At the optB88-vdW level, ordered Sr₀.₅Ca₀.₅Ir₂Ge₂ (Cmmm) (biaxially strained by +1.5% in the (001) plane) shows a volume of 19.5 Å³ per atom.

According to MACE-MPA-0+D3(BJ) (machine-learned potential), GeS₅SeSn₂ (P3m1) (remark: without LO-TO splitting) has a highest zone-center phonon frequency of 359 cm⁻¹.

At the PET-OMat-S (machine-learned potential) level, ordered Mg₀.₂₅Hg₀.₂₅Zn₀.₅Se (R3m) shows an elastic constant C44 of 17.03 GPa, a Poisson's ratio (Hill average) of 0.321, a longitudinal speed of sound in a polycrystal of 3.732 km/s, a transverse speed of sound in a polycrystal of 1.918 km/s and an elastic Debye temperature of 215.4 K.

According to DFT-r2SCAN, AgInMg₂Se₄ (I-42m) has a hole mass (harmonic mean over directions) of 0.447 m_e.

According to PET-OMat-S (machine-learned potential), Cu₂Mg₃Rh (P-3m1) has a volume of 15.4 Å³ per atom.

At the SevenNet-l3i5 (machine-learned potential) level, C₄Mo₂SiTi (P3m1) (remark: doubtful: it relaxed to a cell whose proportions differ from the given one's by over 8%; without LO-TO splitting) shows a highest zone-center phonon frequency of 840 cm⁻¹.

At the DFT-PBEsol level, Cr₂FeIr₉ (P-3m1) shows a formation energy of -0.15 eV per atom.

According to MEAM (force field), α-Ti (P63/mmc) (+1% uniaxial strain along [11-20]) (remark: without LO-TO splitting) has a highest zone-center phonon frequency of 256 cm⁻¹.